DFT results

| Compound | Theory | Result |
|---|---|---|
| dissociation of adsorbed cyclo[C(CCH)CHCHCHCHCH] into cyclo[C(CCH)CCHCHCHCH]* and H* on Mo(110) | harmonic transition-state theory on RPBE//rev-vdW-DF2 | log10 of the forward rate constant in s⁻¹ (200 °C) 3.2; log10 of the forward rate constant in s⁻¹ (300 °C) 4.9; log10 of the forward rate constant in s⁻¹ (400 °C) 6.2; log10 of the backward rate constant in s⁻¹ (300 °C, per site at unit coverages) 5.7; log10 of the reaction probability per collision from the gas (300 °C) 0.0 |
| the reaction CHC(CH)O* + O* → CHC(C)O* + OH* on Ru(10-15) | harmonic transition-state theory on RPBE//rev-vdW-DF2 | log10 of the forward rate constant in s⁻¹ (200 °C, per site at unit coverages) -4.3; log10 of the forward rate constant in s⁻¹ (300 °C, per site at unit coverages) -1.2; log10 of the forward rate constant in s⁻¹ (400 °C, per site at unit coverages) 0.9; log10 of the backward rate constant in s⁻¹ (300 °C, per site at unit coverages) -0.7 |